First-principles data

antiparallel bilayer of H-MoTe2 midway between AbA BaB and AbA CbC stacking, sites lettered from the bottom, anions in capitals
functional: DFT (LDA)
remark: not checked against measurements
relative stacking energy (AbA BaB set to zero): 53.02 meV per unit cell
interlayer spacing d (between the facing atomic planes): 3.546 angstrom

breaking of the Hf-O bond in a cluster model of HfO2, Hf(OH)3-OHf(OH)3, on reaction with HF2⁻ in the aqueous phase, 1 further explicit water, etchant at 1 mol/L, a path on which the metal first binds the new group
functional: LC-ωPBE-D3(BJ)/SMD//B3LYP-D4
remark: this method missed its lab check; includes the metal's uptake of water; the metal may hold too few waters; with so few waters the separated reactants lie too high, so the etchant seems too reactive; forms with a further bridge, which can be much lower, were left out
relative Gibbs energy of TS4 (Hf-O bond breaking, 25 °C, separated reactants set to zero): -74.0 kJ/mol
ΔG(separated reactants → product complex) at 25 °C: -86.2 kJ/mol

zinc-blende BP, chromium dopant on a boron site (Cr_B), neutral, 3 unpaired electrons
functional: DFT-HSE06
remark: rough, as its electronic state depends on the k-points
Cr–P interatomic distance (4 closest P neighbours): 2.20 angstrom

pristine NiSi(010) in the Pnma setting with b as the smallest lattice parameter, surface Ni atom (bonded to 4 Si, and to 2 C of the adsorbate; 0.2 Å above the adsorbate-free surface's top heavy atom) beside intact adsorbed aniline, coverage 0.89 per nm²
functional: r2SCAN ΔSCF on r2SCAN+rVV10 geometries
remark: its lab check passed, but had no case like this; the thin slab distorts; the surface is metastable, as it has a lower form
Ni 2p3/2 relative binding energy (substrate line set to zero): -0.57 eV
Ni 2p3/2 initial-state shift vs. the substrate line: -0.61 eV
Ni 2p3/2 final-state shift vs. the substrate line: 0.04 eV

anatase TiO2 with 1 Mg for Ti and 2 F for O in 8 formula units, lowest arrangement found, stress-free
functional: DFT (LDA)
remark: the same calculation in r2SCAN+rVV10 missed its lab check; these methods wrongly put other TiO2 phases below rutile
total energy with respect to the rutile phase: 26.5 meV per formula unit

He + Te system (two neutral atoms in free space), lowest electronic state found, relative to the separate atoms
functional: scalar-relativistic PBE0
remark: not checked against measurements
interatomic potential at 1.4 Å: 4.098 eV
interatomic potential at 1.5 Å: 2.953 eV
interatomic potential at 1.6 Å: 2.261 eV
interatomic potential at 1.8 Å: 1.603 eV
interatomic potential at 2 Å: 1.120 eV
interatomic potential at 2.2 Å: 0.604 eV

m-HfO2, zirconium dopant on a hafnium site (Zr_Hf), net spin 0 μB at charge 0 and 1 μB at charge -1
functional: HISS
remark: such values missed their lab check
vertical photoionization energy for electron emission from charge state -1: 1.24 eV

Ag at the fcc Cu Σ19(331)[1-10] symmetric tilt grain boundary, substituting on the most open Cu site, one solute atom per 1.11 nm²
functional: DFT-r2SCAN
remark: this method missed its lab check
energy of the segregated solute minus that of the solute on a substitutional site in bulk Cu: -0.27 eV

loss of one F atom from adsorbed SiHF3 to the W(110) surface, leaving SiHF2* and F*
functional: rev-vdW-DF2
remark: it probably has a faster way to split; the saddle is mainly another motion than the bond's breaking
length of the breaking Si-F bond in the transition state: 1.64 angstrom
abs(ν_imag) at the TS, rigid slab: 106 1/cm
q_ads(TS), net Bader charge: -0.35 e
ZPVE correction to the forward barrier height: -0.03 eV

bixbyite In2O3 [Ia-3], interstitial Li, with the pure elements as reservoirs
functional: DFT-HSE06
remark: a lower state may be missing; not checked against measurements
defect formation enthalpy with the Fermi energy at midgap: -2.41 eV
equilibrium charge state for a mid-gap Fermi level: 1 e
ΔEf(q = +1) with the Fermi energy at the VBM: -3.71 eV

β-Si3N4 [P63/m], antimony dopant on a nitrogen site (Sb_N), charge -3, spin 1/2, on the N site with 3 Si at a mean 1.74 Å, about C1 symmetry, nucleus: Sb with 3 Si at 2.39 to 2.69 Å, part of the defect and with the most spin
functional: DFT-HSE06
remark: this charge is never the stable one; the isotropic part lacks core polarization
smallest-magnitude principal value of the ¹²¹Sb hyperfine tensor: -379 MHz
intermediate-magnitude principal value of the ¹²¹Sb hyperfine tensor: 413 MHz
¹²¹Sb HFC tensor principal component (largest in magnitude): -422 MHz

bare (-111) surface of monoclinic ZrO2, etch step *ZrF2 + *O + HF(g) → *ZrF2-F + *O-H (HF splitting its H-F bond; once the site has reacted with 2 HF), 1.33 nm² cell
functional: rev-vdW-DF2//r2SCAN+rVV10
remark: not checked against measurements
adsorption energy E_ads prior to reaction, with negative values for exothermic adsorption: -0.86 eV

Be at an W site in a-WN, mean over sites
functional: PBEsol on r2SCAN geometries
remark: not checked against measurements; a learned potential made the glass; some hops differ from the host atom's; only 1 site gave a value; sites were chosen for an easy hop of the host's atom
vacancy-hop activation energy relative to W self-diffusion (migration barrier difference minus binding energy): -1.05 eV

GaN [P63mc], wurtzite structure, under a constant hydrostatic pressure of 8 GPa, in shear on (0001) along [1-100], other stresses relaxed, stress and strain counted from the hydrostatic state
functional: DFT-r2SCAN
remark: on a coarse k-mesh that may miss the band edges
Eg at σ_max(r2SCAN): 1.47 eV

a 3-atom Al cluster on Ta(110), lowest form found, unreacted with the surface
functional: DFT-PBEsol
remark: the same calculation in r2SCAN+rVV10 missed its lab check
binding energy per atom relative to isolated adatoms (positive = bound): 0.28 eV
E_(N−1) + E1 − EN (adsorbed clusters and isolated adatom): 0.47 eV
E_f/atom, referenced to the bulk metal: -0.35 eV
cohesive energy per atom of the adsorbed cluster, including its bonding to the surface, vs. free atoms (positive = bound): 4.16 eV

AlMo3 [Pm-3n], freestanding (100) thin film (t = 0.43 nm), 3 atomic layers, both faces Al/Mo-terminated, 300 K, current along the more conductive in-plane <100> axis
functional: PBEsol + non-self-consistent spin-orbit coupling on rescaled r2SCAN geometries
remark: not checked against measurements; functionals differ widely on its moments
ballistic conductance normalised to width: 5.07 G₀/nm
area-normalized ballistic conductance: 0.913 ×10¹⁵ S/m²
Sharvin conductance per unit area relative to the bulk value: 1.65
electrical conductivity normalized to the bulk value for the same constant relaxation time: 1.29

ZnGaInO4 [P2/m], tungsten–vacancy complex (W_In–Vac_In), Ga and Zn ordered in rows, charge +1, spin 1/2, on the In site with 6 O at a mean 2.19 Å and the In site with 6 O at a mean 2.19 Å, about C1 symmetry, nucleus: Zn with 5 O at 1.97 to 2.20 Å, 2.02 Å from the atom with the most spin
functional: PBEsol on HSE06 geometries
⁶⁷Zn electric quadrupole coupling e²qQ/h: -12.0 MHz
net spin within the atom's Voronoi cell: 0.045 electrons

gas-phase negative ion formation via e⁻ + MgBr(OH) → Mg(OH) + Br⁻
functional: r2SCAN-D4//ωB97X-D3(BJ)
remark: not checked against measurements
0 K thermochemical threshold energy: 0.82 eV

zinc-blende InAs, tin dopant on an indium site (Sn_In), charge +1
functional: PBEsol (partly with r2SCAN force constants) + T-matrix
remark: not checked against measurements; the defect's scattering is probably a little low; a weak resonance can come from the cell's size; the host's gap nearly or wholly closes in this functional
phonon-scattering resonance frequency f_res: 2.2 THz

isolated slab of 6 cation layers cleaved from bulk α-Al2O3 (corundum, R-3c) along the (11-20) plane, indexed on a 4.8 × 4.8 × 13.0 Å cell, with 2 NH3 taken up on each face per 36 Å² cell
functional: r2SCAN+rVV10
remark: not checked against measurements; sensitive to the arrangement of H
magnitude of the vacuum potential step across the slab: 0.00 eV
ionisation potential shift relative to the clean slab (measured from the bulk valence band maximum, averaged over the two faces): -3.31 eV

AlN(10-10) surface with each top-layer Al capped by one NH2 and each top-layer N by one H, band of the symmetric Si-C stretch of CH3 bonded to Si (mixed with the wag of NH2 bonded to Al; one mode per cell) at the reacting site after the step N-H* + SiMe3(NMe2) → N-SiMe3* + HNMe2, 0.9 nm² cell
functional: rev-vdW-DF2
remark: the product may have lower forms
average interatomic distance in the bonds that stretch: 1.890 angstrom

ilmenite-type NdLuO3, stress-free
functional: HSE06 on r2SCAN+rVV10 geometries
remark: not checked against measurements; the ilmenite-type cell's phonons weren't tested
relative energy (perovskite = 0): 199.2 meV per formula unit

O vacancy near the amorphous Al2O3/amorphous SiO2 interface, 0.6 Å into the amorphous Al2O3 from interface 1, total charge 0, reaction: the O vacancy + H2 → 2 H on its cations
functional: DFT-HSE06
remark: one path at one site in one model; not checked against measurements
forward barrier height: 0.71 eV
reverse energy barrier: 1.85 eV
reaction energy: -1.14 eV

Si–Si bond cleavage by water in the Si cluster model Si(SiH3)(OH)2-SiH3 in the aqueous phase, 3 further explicit waters, in pure water, direct path with no adduct
functional: DLPNO-CCSD(T)/CBS//B3LYP-D4 plus ωB97M-V/SMD solvation
remark: this method missed its lab check; the change with temperature is unreliable
per-bond log10 TST rate (rate in s⁻¹) in water alone at T = 80 °C: -3.4
per-bond log10 TST rate (rate in s⁻¹) in water alone at T = 160 °C: -2.0